Simulation summary

At the r2SCAN level, Σ5 (210)[001] symmetric tilt grain boundary of Cu3Au-type Al3Sc with substitutional Zn on Al sites (solute coverage 0.89 atoms/nm²) shows a shortest Zn–Al interatomic distance of 2.50 Å, a shortest Zn–Sc interatomic distance of 2.84 Å and an additional expansion perpendicular to the boundary plane vs. the clean boundary of -0.04 Å.

At the detailed balance with unit sticking on rev-vdW-DF2 level, HCHO adsorbed on the Ni/Si-terminated NiSi(111) surface (remark: this method missed its lab check on binding energies) shows a log10(k_d/s⁻¹) for desorption at 200 °C of -5.5, a log10(k_d/s⁻¹) for desorption at 300 °C of -1.5 and a log10(k_d/s⁻¹) for desorption at 400 °C of 1.2.

According to r2SCAN+rVV10, the reaction Ru(dmbd)(CO)3 → Ru(dmbd)(CO)2* + CO* (Ru(dmbd)(CO)3 = tricarbonyl(2,3-dimethylbutadiene)ruthenium) at a full inhibitor layer of trimethoxy(propyl)silane (bound by Si(nPr)(OMe)3 → SiC5H13O2* + CH3O*; 1.7 per nm²) on pristine TiN(100) (surface cell area 1.78 nm²) (remark: an unconfirmed saddle) has an interatomic distance between the reacting ruthenium and carbon atoms at the transition state of 3.23 Å and an interatomic distance between the reacting carbon and titanium atoms at the transition state of 2.91 Å.

According to LAK, epsilon-ZrH2 (I4/mmm) (r2SCAN structure) has a G/A (ballistic) across (001) of 0.399 ×10¹⁵ S/m², a G/A (ballistic) across (100) of 0.392 ×10¹⁵ S/m², a G/A (ballistic) across (110) of 0.374 ×10¹⁵ S/m², a G/A (ballistic) across (101) of 0.395 ×10¹⁵ S/m² and a G/A (ballistic) across (111) of 0.388 ×10¹⁵ S/m².

According to transition-state theory on optB88-vdW//r2SCAN+rVV10, tetrakis(dimethylamido)hafnium adsorbed on a full inhibitor layer of acetic acid (bound by AcOH + OH* → C2H3O2* + H2O; 4.1 per nm²), less one molecule per cell, on amorphous MoO3 with 4.1 OH per nm² (a model of molybdenum's native oxide) (1.46 nm² cell, gas at 10 Pa) (remark: not checked against measurements; a structure isn't fully relaxed; its electronic state is in doubt; one patch of a glass that a learned potential made; the reference layer relaxed to a lower form; with estimated vibrations) has a log10 θ_eq of the intact molecule at 250 °C, neglecting reactions of -0.5.

According to HSE06 at r2SCAN's lattice, Ge on Si's site next to N on O's site in alpha-quartz SiO2 (P3221) (charge 0, C1 symmetry, local vibrational mode: the only one, an asymmetric Si-N-Ge stretch, in a phonon gap) (remark: its lab check passed, but had no case like this) has a wave number within the harmonic approximation of 991 cm-1.

At the HSE06 (relaxed in HSE06) + transition-state theory with r2SCAN prefactors level, an O vacancy holding two H in amorphous In-Ga oxide (In:Ga = 3:1) (mean over sites) (remark: a learned potential made the glass; not checked against measurements; in r2SCAN it would probably ionise first at some sites; a larger cell would probably lower r2SCAN's barrier at most sites) shows a log10 of the per-second rate, lowest barrier, for 2 M–H → M–H + hydroxyl at charge 0 and 100 °C of -1.3, a log10 of the per-second rate, lowest barrier, for 2 M–H → M–H + hydroxyl at charge 0 and 250 °C of 2.9 and a log10 of the per-second rate, lowest barrier, for 2 M–H → M–H + hydroxyl at charge 0 and 400 °C of 5.2.

According to r2SCAN with HSE06 band edges, Mo on the Si site (MoSi) in beta-silicon carbide (remark: such peaks were too low in GaN) has a free-to-bound emission peak (radiative electron capture, initial q = +2) of 1.01 eV.